Ni3Tl2S2 (R-3m) by DFT-PBE -> density of electronic states g(E) within roughly 0.4 eV on either side of the Fermi level 0.574 states/eV per atom
Co₂PtNi₉ (P4/mmm), Cu dopant on a Ni site (site 4 of 4), 11.1% Cu doping by DFT-PBE -> density of electronic states g(E) within roughly 0.4 eV on either side of the Fermi level 1.447 states/eV per atom, electron spin polarization in an energy window around EF -64.97 %, cell spin magnetic moment 8.464 Bohr magnetons, maximum atom-resolved spin moment 1.788 Bohr magnetons
Zr₂TiN₃ (I4/mmm) by LAK -> density of electronic states g(E) within roughly 0.4 eV on either side of the Fermi level 0.384 states/eV per atom
alpha-tantalum metal, substitutional Au, 1-in-32 replacement by rVV10 -> density of electronic states g(E) within roughly 0.4 eV on either side of the Fermi level 1.120 states/eV per atom
TiSnSe4 (P-3m1), Bi substituting for Se (next to 3 Sn), 25% Bi by PW91 -> density of electronic states g(E) within roughly 0.4 eV on either side of the Fermi level 0.455 states/eV per atom
CoPd₂Ni₅Si₈ (Pm) by DFT (LDA) -> density of electronic states g(E) within roughly 0.4 eV on either side of the Fermi level 0.285 states/eV per atom
NbMoSe₄ (P6̄m2), neutral Se vacancy (next to 3 Mo), 24 atoms/cell by GFN1-xTB (tight binding) (remark: doubtful: it relaxed to a cell whose proportions differ from the given one's by over 8%) -> density of electronic states g(E) within roughly 0.4 eV on either side of the Fermi level 0.642 states/eV per atom
LaFe4Sb12 (Im-3), neutral Fe-on-Sb antisite, 34-atom cell by DFT-PBEsol -> density of electronic states g(E) within roughly 0.4 eV on either side of the Fermi level 0.504 states/eV per atom, electron spin polarization in an energy window around EF 24.77 %
C11b niobium disilicide (I4/mmm), Zr dopant on a Nb site, 1-in-9 replacement by DFT-PBEsol -> density of electronic states g(E) within roughly 0.4 eV on either side of the Fermi level 0.371 states/eV per atom
CoNi₂Al₃ (P3̄m1), Zn dopant on an Al site (next to 2 Co and 6 Ni), 1-in-18 replacement by DFT-PBEsol -> density of electronic states g(E) within roughly 0.4 eV on either side of the Fermi level 0.588 states/eV per atom, electron spin polarization in an energy window around EF -3.31 %, maximum atom-resolved spin moment 0.151 Bohr magnetons
Ru3Pt (Pm-3m), neutral Ru-on-Pt antisite, 32-atom cell by DFT-PBE -> density of electronic states g(E) within roughly 0.4 eV on either side of the Fermi level 1.034 states/eV per atom
β-MnO2 (P42/mnm), Sn substituting for Mn, 1 in 8 by DFT-PBE -> density of electronic states g(E) within roughly 0.4 eV on either side of the Fermi level 0.180 states/eV per atom, electron spin polarization in an energy window around EF 7.78 %, cell spin magnetic moment 2.91 Bohr magnetons, maximum atom-resolved spin moment 2.563 Bohr magnetons